When palladium at the tin position in Ca2SnO4 (space group Pbam) (1 of 4 replaced) is calculated with DFT (r2SCAN), the lattice constant a is 5.742 Å, the b lattice parameter is 9.653 Å, the c lattice constant is 3.248 Å, the average bond length at the dopant site (6 nearest neighbors) is 2.059 Å and the change in cell volume per atom is -1.223 %.

When tin at the indium position in B2 RhIn (1 of 16 replaced) is calculated with vdW-DF-cx (remark: doubtful: it includes the strain energy of another functional's geometry), the substitution energy E_sub is 0.03 eV.

When a (100) film of Li5CuO4 (about 10 Å thick (on the ordered crystal's own axes)) is calculated with TASK, the ionization energy is 4.12 eV.

When the Ni3GeSe4 (100) surface (space group I-42m) (t_film = 5.4 Å) is calculated with hybrid DFT (HSE06), the computed VBM–CBM gap is 0.00 eV.

When the CdHgZnSe3 (010) surface (space group Cm) (t_film = 10.5 Å) is calculated with HISS, the ionization energy is 6.37 eV.

When a (100) film of LaSnO (about 10 Å thick (on the ordered crystal's own axes), with Gd for the outermost La) is calculated with hybrid DFT (HSE06) (remark: doubtful), the work function is 3.15 eV.

We ran BEEF-vdW on neutral nickel on the gallium site (12-fold site) in UNiGa5 (space group P4/mmm) (supercell of 28 atoms) (remark: not the ground state; doubtful) and found that its total spin moment per cell is 6.522 μ_B.

We ran hybrid DFT (HSE06) on the Ta2Mo2C3 (010) surface (space group C2/m) (t_film = 7.7 Å) (remark: doubtful: it includes the strain energy of another functional's geometry) and found that its γ_surf is 3.41 J/m².

When a neutral Al-on-N antisite (site 1 of 3) in GaAlBN3 (space group Cc) (36-atom cell, from the pure elements) is calculated with DFT (r2SCAN), the energy of formation is 9.26 eV.

When a free-standing 2D crystal of Mg2MnCl6 (space group C2/m) (layer count 1) is calculated with rVV10, the magnetic moment per atom is 0.56 μB per atom.

We ran r²SCAN+SOC on Ir3Ge (space group I4/mcm) (remark: doubtful: it includes the strain energy of another functional's geometry) and found that its ΔH_f is -0.07 eV per atom.

When BaMgS2 (space group Pnma) is calculated with hybrid DFT (HSE06), the computed VBM–CBM gap is 3.38 eV.